{"formula": "(11-20)-oriented CuIr4RuW2 surface", "sg": "P3m1", "case": "4.1 Å thick film", "xc": "HSE06", "remark": "doubtful: it includes the strain energy of another functional's geometry", "E_surf [J m-2]": 3.11}
{"formula": "CdHgZnTe3", "sg": "P3m1", "case": "(11-20) surface, 9.0 Å film", "xc": "WC", "remark": "doubtful: it includes the strain energy of another functional's geometry", "E_surf [J m-2]": 0.21}
{"formula": "(001)-oriented BiSc3Te2 surface", "sg": "Immm", "case": "6.2 Å thick film", "xc": "r²SCAN+SOC", "remark": "doubtful: it includes the strain energy of another functional's geometry", "E_surf [J m-2]": 0.74}
{"formula": "(100)-oriented ordered Ga0.8Al0.2P0.8As0.2 surface", "sg": "I-4m2", "case": "5.8 Å thick film", "xc": "PBEsol", "E_surf [J m-2]": 0.91}